DFT results

Within HSE06, Ba substituting for Fr (next to 3 Cl and 3 H) in Fr3HCl2 (P-3m1) (1 in 12) (remark: doubtful: it includes the strain energy of another functional's geometry) is found to have a substitutional energy of 0.01 eV. Within SevenNet-l3i5 (machine-learned potential), a Se dopant on a Te site (SeTe) in Pb7S6Te (R-3m, No. 166) (substituted fraction x = 1/4) is found to have a substitutional energy of -0.31 eV. Te substituting for S (site 1 of 5) in 15R-ZnS (R3m) (1 in 15) was studied in PET-MAD-S 1.6 (machine-learned potential), where its substitutional energy equals 1.33 eV. Within PBEsol, an In dopant on a Mo site (InMo) in A15 Mo3Ge (substituted fraction x = 1/24) is found to have a substitutional energy of 2.80 eV. Cd substituting for V in CV2 (P-3m1) (1 in 18) was studied in r2SCAN+SOC (remark: doubtful: it includes the strain energy of another functional's geometry), where its substitutional energy equals 3.72 eV. A Mn dopant on a Ti site (MnTi) in 1T-titanium diselenide (substituted fraction x = 1/9) was studied in mBEEF (remark: doubtful: it includes the strain energy of another functional's geometry), where its substitutional energy equals 1.98 eV. A Bi dopant on a S site (BiS) (next to 2 Mo and 1 Nb) in NbMo3S3Se5 (Cm, No. 8) (substituted fraction x = 1/6) was studied in r2SCAN+D3(BJ), where its substitutional energy equals 2.37 eV. A Ti dopant on a W site (TiW) in BaW4O12 (Im-3m, No. 229) (substituted fraction x = 1/8) was studied in r2SCAN (remark: doubtful), where its substitutional energy equals -2.05 eV. A Mo dopant on a P site (MoP) in monazite-type bismuth phosphate (substituted fraction x = 1/4) was studied in HSE06 (remark: doubtful: the cell isn't fully relaxed), where its substitutional energy equals 2.70 eV. Within r2SCAN-L, a Ti dopant on a Zr site (TiZr) in Hf3Zr3In (P6_3/m, No. 176) (substituted fraction x = 1/12) (remark: doubtful: it includes the strain energy of another functional's geometry) is found to have a substitutional energy of 0.26 eV. Within PBEsol, a Ni dopant on an Au site (NiAu) (site 1 of 3) in PtAu3 (Pmm2, No. 25) (substituted fraction x = 1/24) is found to have a substitutional energy of 0.28 eV. A Mn dopant on a Ta site (MnTa) in TaNbWMo (Cmm2, No. 35) (substituted fraction x = 1/9) was studied in r2SCAN (remark: doubtful), where its substitutional energy equals 0.68 eV.